MnIn₂SnO₆ (manganese indium tin oxide) (R3, #146) (under biaxial strain of -1.5% in the (10-10) plane) was studied in DFT-PBEsol, where its volume equals 12.1 A^3/atom. Within HSEsol, HfTiO4 (Pm) is found to have a volume of 10.0 A^3/atom. NaBiSn2O6 (Cmm2) was studied in BLYP (remark: doubtful: it includes the strain energy of another functional's geometry), where its enthalpy of formation equals -1.27 eV atom⁻¹. Y₃Sc₃RhPbSi (P-6, #174) (under biaxial strain of -2.4% in the (0001) plane) was studied in PET-MAD-S 1.6 (machine-learned potential), where its volume equals 23.4 A^3/atom. K₂NiH₄ (potassium nickel hydride) (I4/mmm, #139) (using the Rb₂NiH₄ cell parameters) was studied in DFT-r2SCAN, where its single-crystal elastic constant C33 equals 25.34 GPa, its single-crystal elastic constant C44 equals 4.80 GPa, its VRH Poisson's ratio equals 0.192, its longitudinal acoustic velocity (polycrystalline average) equals 3.285 km/s, its isotropic aggregate VS equals 2.027 km/s and its Debye temperature (elastic) equals 246.0 K. Cs₃NaTe₄ (cesium sodium telluride) (Immm, #71) (-1.6% [001] uniaxial strain) was studied in DFT-PBEsol, where its strain-induced change in total energy equals 0.906 meV atom⁻¹ and its uniaxial stress σ (positive in tension) equals -0.352 GPa. Within MACE-MPA-0 (machine-learned potential), Y3TaS7 (Cmcm) is found to have a Hill-averaged shear modulus GH of 26.58 GPa, a modulus of elasticity (Hill average) of 71.51 GPa, a VRH Poisson's ratio of 0.345, a longitudinal acoustic velocity (polycrystalline average) of 5.059 km/s, an isotropic aggregate VS of 2.459 km/s and a Debye temperature (elastic) of 288.9 K. SrPb₂Te₃ (strontium lead telluride) (P-3m1, #164) was studied in DFT-PBEsol, where its bulk modulus K equals 42 GPa. Within DFT-PBEsol, intermetallic Co₂Pt₂Ni₇ (C2/m, #12) is found to have a total magnetic moment per atom of 0.77 μB/atom. Within MS0, intermetallic Mg₄Rh₂PtAu (R-3m, #166) (under biaxial strain of +1% in the (0001) plane) is found to have an electronic density of states near the Fermi level (within about 0.2 eV) of 0.150 states/eV per atom. Within DFT-HSE06, LiCa₂RuO₆ (lithium calcium ruthenium oxide) (I4/m, #87) is found to have an electronic density of states near the Fermi level (within about 0.2 eV) of 0.227 states/eV per atom, a spin polarisation in the vicinity of the Fermi level of 100 % and a max. atomic spin moment ms of 0.662 μ_B. Within MACE-MPA-0 (machine-learned potential), MnRu3Al2 (P4/mmm) (remark: not the ground state) is found to have an enthalpy of formation of -0.50 eV atom⁻¹. TiCo2PtSi4 (Pm) was studied in SevenNet-0 (machine-learned potential), where its bulk modulus K equals 154 GPa. intermetallic CrPt₅ (P4/mmm, #123) (under biaxial strain of -0.5% in the (001) plane) was studied in vdW-DF2, where its electronic density of states near the Fermi level (within about 0.2 eV) equals 1.472 states/eV per atom, its spin polarisation in the vicinity of the Fermi level equals 9.78 % and its max. atomic spin moment ms equals 0.981 μ_B. Within DFT-PBEsol, intermetallic RhNi₂Cu₂Al₅ (P4mm, #99) is found to have a minimum optical phonon frequency ω_min at the Γ point (imaginary modes negative) of 84.47 cm-1. Co₂GaGe (cobalt gallium germanide) (Fm-3m, #225) was studied in DFT (LDA), where its electronic density of states near the Fermi level (within about 0.2 eV) equals 0.549 states/eV per atom, its average band velocity magnitude at EF equals 3.517 10⁵ m/s, its spin polarisation in the vicinity of the Fermi level equals 6.48 % and its max. atomic spin moment ms equals 0.565 μ_B.